formula & symmetry & functional & band gap by r2SCANh [eV] & excess of the least direct gap over the band gap by r2SCANh [eV] \\
\hline
FeGa$_{3}$N$_{4}$ & No. 25 & r2SCANh & 2.96 & 0.09 \\